Computed values

r²SCAN+SOC gives the (100) surface of SrScSb (P4/nmm) (6.8 Å film) (remark: doubtful: it includes the strain energy of another functional's geometry) a surface energy of 0.81 J m-2.
SevenNet-l3i5 (machine-learned potential) predicts that the (100) face of WCrB2 (I4_1md, no. 109) (7.5 Å thick film) has a surface energy of 3.44 J m-2.
r²SCAN+SOC predicts that the (110) face of LaRhAl2 (Cmcm, no. 63) (11.8 Å thick film) has a surface energy of 1.45 J m-2.
vdW-DF-cx predicts that the (110) face of Ba2Bi2S5 (C2/m, no. 12) (9.7 Å thick film) (remark: doubtful: it includes the strain energy of another functional's geometry) has a surface energy of 0.50 J m-2.
r²SCAN+rVV10 gives the (001) surface of alpha-cristobalite SiO2 (P41212) (7.0 Å film) (remark: doubtful: it includes the strain energy of another functional's geometry) a surface energy of 2.23 J m-2. Measurements on SiO2 (amorphous) find a mean surface energy of 0.26 J/m² (296 K, total surface energy, anhydrous, heat of solution).
r²SCAN+SOC predicts that the (100) face of Nb8Sn (I4/mmm, no. 139) (9.8 Å thick film) has a surface energy of 2.63 J m-2.
r²SCAN+rVV10 gives the (110) surface of MnGa2O4 (C2/m) (11.5 Å film) (remark: not the ground state) a surface energy of 1.31 J m-2.
SevenNet-0 (machine-learned potential) gives the (11-20) face of Co3Ni2 (R-3m, no. 166) (4.9 Å thick film) a surface energy of 2.30 J m-2.
HSE06 predicts that the (100) face of SrPdZnGa2 (I-4m2, no. 119) (6.6 Å thick film) (remark: doubtful: it includes the strain energy of another functional's geometry) has a surface energy of 0.87 J m-2.
PBEsol predicts that the (001) face of Ni2AlP (P2_1/c, no. 14) (7.8 Å thick film) has a surface energy of 2.15 J m-2.
rSCAN predicts that the (11-20) face of B2PSb (R3m, no. 160) (8.6 Å thick film) (remark: doubtful: it includes the strain energy of another functional's geometry) has a surface energy of 1.19 J m-2.
PBEsol predicts that the (10-10) face of Nb3W2Mo4 (P-3m1, no. 164) (3.9 Å thick film) has a surface energy of 3.26 J m-2.
HSE06 predicts that the (110) face of Ti4FeZn (P4/mmm, no. 123) (10.4 Å thick film) (remark: doubtful: it includes the strain energy of another functional's geometry) has a surface energy of 2.34 J m-2.
WC predicts that the (100) face of Ge11C (C2, no. 5) (8.1 Å thick film) (remark: doubtful: it includes the strain energy of another functional's geometry) has a surface energy of 0.67 J m-2.
r²SCAN predicts that the (100) face of Pb2SeTe (I4_1/amd, no. 141) (9.4 Å thick film) has a surface energy of 0.22 J m-2.
HSE06 gives the (100) face of Sr2TeH2 (I4/mmm, no. 139) (12.3 Å thick film) (remark: doubtful: it includes the strain energy of another functional's geometry) a surface energy of 0.85 J m-2.